Compound, Space group, Case, Functional, Remark, Result
ilmenite zinc metastannate, -, +1.5% isotropic strain within the (0001) plane, PBEsol, without LO-TO splitting, highest zone-center phonon 590 cm-1
FrPdH, "Cmcm, #63", -, B1WC, -, calculated smallest direct gap 2.038 eV